Simulation summary

Pt3NiCuAl3 (space group R3) | HSE06 hybrid DFT | N(E) within ~0.4 eV of EF: 0.343 states/eV per atom